Simulation summary

When KO3Cl phase II(11-20) surface (17.1 Å film) is calculated with GGA-PBEsol, the surface formation energy is 0.13 J m-2.